At the WC level, WMnBaO6 in P312, no. 149 (-2% strain applied along the [11-20] axis) shows a net moment of 0.33 μB per atom. According to r2SCAN, AlW5N6 in P3m1, no. 156 has a density of states within about 0.4 eV of the Fermi level of 0.539 states/eV per atom. At the PET-OMat-S (machine-learned potential) level, Pd3Ti3GeSi2 in P-62m, no. 189 shows a bulk modulus of 155 GPa. At the r2SCAN+D3(BJ)-ATM level, HfTiSi2S8 in I-4m2 shows a theoretical band gap of 1.09 eV. At the HSE06 level, Rh3IrYCa in R3m, no. 160 shows an energy of formation of -0.69 eV per atom. According to r2SCAN-L, CsRb3Te2 in P-4m2 has a hole mass (harmonic mean over directions) of 2.326 m_e. According to AM05+U, Gd3ScO in Pm-3m (at 3 GPa) (remark: not the ground state) has a density of states within about 0.2 eV of the Fermi level of 0.886 states/eV per atom, a spin polarisation near the Fermi level of -16.33 % and a largest spin moment on one atom of 7.000 μB. At the HISS level, Pb5S2Se2Te in R3m (remark: without LO-TO splitting) shows a top optical phonon of 230 cm⁻¹. According to HSE06, ordered Mg0.5Hg0.25Zn0.25S in P3m1, no. 156 has a volume of 22.8 Å³ per atom. According to PBEsol, Zn2PdNi2Ca in P-3m1, no. 164 has an energy of formation of -0.26 eV per atom. At the HSE06 level, HgAgCuGeSe3Te in P1, no. 1 shows an energy of mixing from Ag2HgGeSe3Te and Cu2HgGeSe3Te in the Cm structure of 2.196 meV/atom. At the PET-OMat-S (machine-learned potential) level, GaHg2AuS4 in I-42m, no. 121 (remark: without LO-TO splitting) shows a top optical phonon of 302 cm⁻¹. At the HSE06 level, MgSc2Ru in P4/mmm shows a theoretical band gap of 0.00 eV. According to PBEsol, LaPd3Si in P4mm has a resistivity at 300 K of 28.6 μΩ cm. At the r2SCAN level, SrHfO3 in R-3c shows a lowest optical phonon at the zone centre (negative if imaginary) of -33.54 cm⁻¹, a mean electronic relative permittivity of 4.078, a long-wavelength refractive index (mean over directions) of 2.019 and a birefringence (extraordinary less ordinary index) of -0.026. According to LDA, InPtCa2N in P4/mmm, no. 123 has a density of states within about 0.2 eV of the Fermi level of 0.645 states/eV per atom. According to vdW-DF2, Sr3Li3P2Sb in P-62m, no. 189 has a lowest optical phonon at the zone centre (negative if imaginary) of 84.08 cm⁻¹. According to r2SCAN, SnRh2Ba in R-3m, no. 166 (-0.75% strain applied along the [0001] axis) has a volume of 25.2 Å³ per atom. At the SevenNet-l3i5 (machine-learned potential) level, MnCu2SiS4 in Pmn21 shows a lowest optical phonon at the zone centre (negative if imaginary) of 55.29 cm⁻¹. At the OFR2 level, AuPdYMg in F-43m, no. 216 shows a volume of 19.3 Å³ per atom. According to PBEsol, Hf2Zr2CN3 in Pmm2 (on the lattice of Hf2Ti2CN3) has a density of states within about 0.2 eV of the Fermi level of 0.272 states/eV per atom. According to PET-MAD-S 1.6 (machine-learned potential), SnHgCuNaSSe3 in P1, no. 1 has a bulk modulus of 45 GPa. According to r2SCAN+D3(BJ), AgHS in Aem2, no. 39 (remark: without LO-TO splitting) has a top optical phonon of 2426 cm⁻¹. According to PBEsol, CsGaS2-mC16 in C2/c has a lowest optical phonon at the zone centre (negative if imaginary) of 30.23 cm⁻¹, a mean electronic relative permittivity of 3.945 and a long-wavelength refractive index (mean over directions) of 1.986.